{"compound": "defect chalcopyrite CdIn2Te4", "space_group": "I-4, tetragonal", "method": "the study of doping limits (r2SCAN+rVV10, against HSE06's band edges)", "VBM-referenced Fermi energy at the hole-doping limit [eV]": 0.47, "E_C − E_F at the n-type doping limit [eV]": 0.22}
{"compound": "Hg2CdSe2S", "space_group": "Cm", "method": "the study of doping limits (r2SCAN+rVV10, against HSE06's band edges)", "VBM-referenced Fermi energy at the hole-doping limit [eV]": 0.07, "E_C − E_F at the n-type doping limit [eV]": -0.81}
{"compound": "chalcopyrite CdGeAs2", "space_group": "I-42d, tetragonal", "method": "the study of doping limits (r2SCAN+rVV10, against HSE06's band edges)", "VBM-referenced Fermi energy at the hole-doping limit [eV]": -0.31, "E_C − E_F at the n-type doping limit [eV]": -0.50}
{"compound": "AlAsO4", "space_group": "I-4, tetragonal", "method": "the study of doping limits (r2SCAN, against HSE06's band edges)", "VBM-referenced Fermi energy at the hole-doping limit [eV]": 1.58}
{"compound": "ordered Mg0.25Hg0.75S", "space_group": "I-42m, tetragonal", "method": "the study of doping limits (r2SCAN, against HSE06's band edges)", "VBM-referenced Fermi energy at the hole-doping limit [eV]": 0.41, "E_C − E_F at the n-type doping limit [eV]": -0.52}
{"compound": "YBi2O4Cl", "space_group": "P4/mmm, tetragonal", "method": "the study of doping limits (r2SCAN, against HSE06's band edges)", "VBM-referenced Fermi energy at the hole-doping limit [eV]": 0.94, "E_C − E_F at the n-type doping limit [eV]": -0.77}
{"compound": "YInTe3", "space_group": "R3m, rhombohedral", "method": "the study of doping limits (r2SCAN+rVV10, against HSE06's band edges)", "VBM-referenced Fermi energy at the hole-doping limit [eV]": -0.03}
{"compound": "Ba2GeO4", "space_group": "Pna21, orthorhombic", "method": "the study of doping limits (r2SCAN, against HSE06's band edges)", "VBM-referenced Fermi energy at the hole-doping limit [eV]": 1.30}
{"compound": "ordered Mg0.5Cd0.5Se", "space_group": "Pna21, orthorhombic", "method": "the study of doping limits (r2SCAN+rVV10, against HSE06's band edges)", "VBM-referenced Fermi energy at the hole-doping limit [eV]": 0.11, "E_C − E_F at the n-type doping limit [eV]": -0.38, "larger of the n-type and p-type doping limits [eV]": 0.11}
{"compound": "rhombohedral Bi2Te3", "space_group": "R-3m", "method": "the study of doping limits (r2SCAN+rVV10, against HSE06's band edges)", "VBM-referenced Fermi energy at the hole-doping limit [eV]": -0.15, "E_C − E_F at the n-type doping limit [eV]": -0.02}
{"compound": "LaAsO3", "space_group": "P21/m, monoclinic", "method": "the study of doping limits (r2SCAN, against HSE06's band edges)", "VBM-referenced Fermi energy at the hole-doping limit [eV]": 0.89, "E_C − E_F at the n-type doping limit [eV]": 1.03}
{"compound": "Mg3Nb2O8", "space_group": "R-3m, rhombohedral", "method": "the study of doping limits (r2SCAN, against HSE06's band edges)", "VBM-referenced Fermi energy at the hole-doping limit [eV]": 2.59}
{"compound": "orthorhombic CaZrO3", "space_group": "Pnma", "method": "the study of doping limits (r2SCAN, against HSE06's band edges)", "VBM-referenced Fermi energy at the hole-doping limit [eV]": 1.75, "E_C − E_F at the n-type doping limit [eV]": 0.23}
{"compound": "La3CuSiS7", "space_group": "P63", "method": "the study of doping limits (r2SCAN, against HSE06's band edges)", "VBM-referenced Fermi energy at the hole-doping limit [eV]": -0.01, "E_C − E_F at the n-type doping limit [eV]": 0.374}
{"compound": "In2TeS2", "space_group": "R3m, rhombohedral", "method": "the study of doping limits (r2SCAN+rVV10, against HSE06's band edges)", "VBM-referenced Fermi energy at the hole-doping limit [eV]": 0.38, "E_C − E_F at the n-type doping limit [eV]": -0.16}
{"compound": "BaLa2O4", "space_group": "Pnma, orthorhombic", "method": "the study of doping limits (r2SCAN, against HSE06's band edges)", "VBM-referenced Fermi energy at the hole-doping limit [eV]": 0.91}